{"compound": "K2RuF2Cl4", "space_group": "C2/m", "system": "neutral Ru interstitial, 36-atom cell, from the pure elements", "method": "r²SCAN+rVV10", "remark": "doubtful: it includes the strain energy of another functional's geometry", "defect formation energy [eV]": 2.36}
{"compound": "triclinic Hf2Sc8Zr", "space_group": "P-1", "system": "tantalum atom occupying a scandium lattice site (next to 2 Hf, 9 Sc and 1 Zr), 1 out of 24", "method": "SOGGA11", "N(E) within ~0.4 eV of EF [states/eV per atom]": 1.543}